* antipolar orthorhombic (Pbca) Hf0.5Zr0.5O2 co-doped with 12.5 cat.% Lu and 12.5 cat.% Ta, unstressed, disorder represented by a single Hf12Zr12Lu4Ta4O64 quasirandom cell: DFT (LDA) (remark: not checked against measurements) energy relative to the polar orthorhombic Pca2_1 phase -16.3 meV per formula unit
* gaseous Si(NC4H8)(OMe)3, NC4H8: pyrrolidino: PBE0-D3(BJ) d(Si-N), centre to ligand 1.694 Å, shortest Si-O distance, centre to ligand 1.627 Å, longest center-to-ligand Si-O distance 1.637 Å, q_IAO of the central Si 1.74 e, Bader charge of the central Si atom 3.24 e
* Co–Sr pair (neutral atoms, isolated), lowest-lying state found, central collision (b = 0), energy in the centre-of-mass frame: scalar-relativistic Hartree-Fock (remark: not checked against measurements) classical turning point at 10 eV 1.673 Å, classical turning point at 30 eV 1.309 Å, classical turning point at 100 eV 1.018 Å, classical turning point at 300 eV 0.803 Å, classical turning point at 1000 eV 0.588 Å, classical turning point at 3000 eV 0.4078 Å
* La-doped wurtzite AlN with La on 25% of cation sites, filling adjacent (0001) planes one after another, fully relaxed Al36La12N48 supercell: DFT (LDA) (remark: not checked against measurements) a-axis lattice parameter 3.237 Å, lattice parameter c 5.427 Å
* Si-terminated C54 TiSi2(010) with 16.0 O atoms per nm², deposited at random and annealed, mean of 2 samples, cut with its top layer 0.72 Å above the next (Ti) layer, 163 Å² surface cell, with a the shortest axis and c the longest: DFT (r2SCAN) (remark: not checked against measurements; the bare face reconstructs in this cell) fraction of reflected electrons with conserved in-plane wavevector 0.35, probability of electron reflection into another band 0.51
* the gas-phase reaction Ir(allyl)(cod) → Ir(cod) + allyl, cod: 1,5-cyclooctadiene: a collision-limit estimate on CCSD(T)//PBE0-D3(BJ) (remark: not checked against measurements; the program warned about an electronic state) log10 of the upper-bound first-order rate constant (s⁻¹) in the high-pressure limit at 200 °C -22.4, log10 of the upper-bound first-order rate constant (s⁻¹) in the high-pressure limit at 300 °C -15.0, log10 of the upper-bound first-order rate constant (s⁻¹) in the high-pressure limit at 400 °C -9.8
* amorphous SiO2 of low density, one H2O molecule, at one cell's lowest site, centred 2.82 Å from the nearest atom of the undisturbed glass, closest contact H to O 2.32 Å: PBE0-D3(BJ) on r2SCAN+rVV10 geometries (remark: not checked against measurements; the glass is a bond-switching model) binding energy of the dissolved species in the host (free gas as zero, negative if bound) -0.39 eV
* gaseous AlMe2(NH3), name: amminedimethylaluminium: ωB97X-D3(BJ) Al Hirshfeld charge 0.20 e, Hirshfeld group charge of each methyl ligand -0.25 e, net charge on the ammine ligand from Hirshfeld population analysis 0.29 e, Hirshfeld spin on Al 0.78, Hirshfeld spin population of each methyl group bound to the central atom 0.08, NH3 Hirshfeld spin population 0.07
* gas-phase dissociative attachment (e + SnH2(SiH3) → SiH3⁻ + SnH2): r2SCAN-D4//ωB97X-D3(BJ) (remark: not checked against measurements) thermochemical threshold Eth(0 K) 0.50 eV
* Si-precovered Mo(110) (16.9 Si per nm²) with adsorbed MoO2, A = 1.12 nm²: rev-vdW-DF2 shortest Mo–Si bond length between adsorbate and surface 2.50 Å, shortest O–Si bond length between adsorbate and surface 1.63 Å, longest Mo–O bond in the adsorbed species 2.04 Å
* amorphous indium gallium zinc oxide with an atomic ratio of In:Ga:Zn = 2:1:2, 91 O atoms, no defects, quench #1: DFT (r2SCAN) (remark: such values missed their lab check; a learned potential made the glass) ¹⁷O C_Q magnitude averaged over all sites 3.15 MHz, mean absolute value of C_Q (e²qQ/h) for ¹⁷O at the 37 sites bound to 3 metal centres 4.40 MHz, mean absolute value of C_Q (e²qQ/h) for ¹⁷O at the 54 sites bound to 4 metal centres 2.29 MHz
* α-In2Se3-like monolayer Ga2S3, at +1% biaxial strain, in a form that is polar, but stacked as AbBaC, on the polar form's lattice: DFT-PBEsol (remark: not checked against measurements) relative energy with respect to the polar structure 5.77 meV per 5-atom cell
* beta-Si3N4 (0001) with 6.0 OH and 6.0 NH groups per nm², reaction O-H* + Ru(dmpd)2 → O-Ru(dmpd)* + Hdmpd (Ru(dmpd)2 = bis(2,4-dimethylpentadienyl)ruthenium), supercell area of 1.50 nm²: optB88-vdW//r2SCAN+rVV10 (remark: r2SCAN+rVV10 missed its lab check on barriers; a lower path may exist; the saddle may be that of another motion; the slab has a lower form) ETS − EIS, with the adsorbed state as initial state (IS) 0.90 eV, apparent activation energy relative to the separated reactants -0.13 eV
* CsCl-type RuSi (space group Pm-3m), monocrystalline, zero surface specularity, mean over crystallographic orientations: PBEsol + a Boltzmann size-effect model (remark: not checked against measurements; its bulk resistivity comes from a calculation that missed its lab check) resistivity of a 5 nm wide square wire at 295 K 36.3 uOhm cm, resistivity of a 10 nm wide square wire at 295 K 20.6 uOhm cm, resistivity of a 20 nm wide square wire at 295 K 12.5 uOhm cm, resistivity of a 50 nm wide square wire at 295 K 7.44 uOhm cm
* gaseous SiPhF3: PBE0-D3(BJ) dipole moment 3.19 D, E_HOMO -7.89 eV, calculated ΔE_HOMO-LUMO 6.63 eV, ZPE 265.0 kJ mol⁻¹, standard molar entropy at 298 K 397 J/(mol K), strongest IR band position (harmonic) 863 cm⁻¹
* I⁺ fragment ion production via e⁻ + BiI2 → BiI + I⁺ + 2e⁻ in the gas phase: B2GP-PLYP-D3(BJ)//ωB97X-D3(BJ) (remark: not checked against measurements) thermochemical threshold Eth(0 K) 12.03 eV
* monoclinic Ga2O3, pair made of a carbon-on-oxygen substitution and interstitial hydrogen, global-minimum configuration found for each charge state: DD-r2SCAN (remark: not checked against measurements) relaxation volume ΔV_rel of the -1 charge state, Fermi energy at the valence band edge 8.2 Å^3, defect relaxation volume in charge state -1 at EF = E_CBM 1.1 Å^3, formation energy shift per percent of tensile biaxial (001) strain, q = -1, at EF = EV -132 meV/%, rate of change of formation energy with axial tensile strain, stress applied along [100] only, charge -1, electron chemical potential at the valence band maximum -41 meV/%
* amorphous In2O3, O atom (bonded to 3 In at 2.07 to 2.22 Å), defect-free, quenched sample 3: LAK on r2SCAN geometries (remark: such values missed their lab check; a learned potential made the glass) C_Q (e²qQ/h) of ¹⁷O 3.71 MHz
* h-BN-like Ga0.75Sc0.25N with 16.7% La substitution on the cation sublattice, layers constrained to be planar, unstressed, disorder represented by a single Ga28Sc12La8N48 quasirandom cell: r2SCAN+rVV10 effective CN of N 3.5, average length of bonds to N 2.043 Å
* cubic CoSi2 (space group Fm-3m), interstitial rhodium: PBEsol + defect scattering theory (remark: not checked against measurements) residual resistivity per atomic percent in the dilute limit 5.97 μΩ cm per at.%
* deprotonation of [PtCl3(OH)(H2O)2] to [PtCl3(OH)2(H2O)]⁻ and H⁺ in aqueous solution: ωB97M-V/SMD//B3LYP-D4 with no outer waters and a literature proton hydration energy (remark: this method missed its lab check; the method's mean absolute error on like measurements is 4.1 log units; a species may have a lower form) pK_a at 25 °C -0.4, ΔrG° at 25 °C -2.4 kJ mol⁻¹
* bare (110) face of tungsten, reaction Ru(EtCp)(dmpd) → Ru(dmpd)* + EtCp* (Ru(EtCp)(dmpd) = (2,4-dimethylpentadienyl)(ethylcyclopentadienyl)ruthenium), supercell area of 1.13 nm²: rev-vdW-DF2//r2SCAN+rVV10 (remark: not checked against measurements) reaction energy with the products still adsorbed and the surface annealed, referenced to the separated reactants -4.30 eV
* ZrO2 (polar orthorhombic Pca2₁) doped with Gd on 6.25% of the cation sublattice and charge-balanced by vacancies on 1.56% of O sites, biaxially strained (-1%) (001) film, single Zr30Gd2O63 SQS, coherent polarization reversal by exchange of the polar and nonpolar spacer layers: r2SCAN+rVV10 (remark: this method missed its lab check; real films switch at far lower fields) forward intrinsic coercive field (maximum-slope estimate from the switching path) 5.6 MV/cm, backward-switching intrinsic Ec, from the steepest gradient of the energy–polarization path 4.9 MV/cm
* gas-phase reaction Fe(C2Me2)(CO)4 → Fe(CO)4 + butyne, C2Me2: 2-butyne, butyne: 2-butyne: a collision-limit estimate on CCSD(T)//PBE0-D3(BJ) (remark: not checked against measurements; a ground state's spin is unsure; a large T1 diagnostic) log10 of the upper-bound first-order rate constant (s⁻¹) in the high-pressure limit at 200 °C 3.6, log10 of the upper-bound first-order rate constant (s⁻¹) in the high-pressure limit at 300 °C 6.4, log10 of the upper-bound first-order rate constant (s⁻¹) in the high-pressure limit at 400 °C 8.4